{"compound": "V3W6Mo2", "space_group": "C2/m, monoclinic", "system": "(11-1) surface", "method": "r²SCAN", "surface energy σ [J m-2]": 3.70}
{"compound": "Ba9La2Ti12O36", "space_group": "P3m1, trigonal", "system": "(11-20) surface", "method": "r²SCAN", "surface energy σ [J m-2]": 1.14}